Crystal; Space group; System; Method; Remark; Surface energy γ [J m⁻²]
CaGdCoNi3; R3m; (10-14) surface plane; r2SCAN; -; 1.40
magnesium germanium phosphide (MgGeP2); P-4m2; (112) surface plane; r2SCAN; -; 0.71
Sc4Ga4Ti7GeNb4Sb4O48; Cm; (100) surface plane; r2SCAN; -; 1.06
Hf4InGaC2; P-6m2; (0001) surface; r2SCAN; -; 1.84
CsGaSb4; Pnma; (001) surface; r2SCAN; may be polar; 0.40
Ag3Au3Ge10P12; C2; (121) surface plane; r2SCAN+rVV10; may be polar; 1.00
RuIr2O6; P42/mnm; (210) surface plane; r2SCAN; -; 1.99
Li4PdGeTe; R3m; (0001) surface plane; r2SCAN; -; 0.15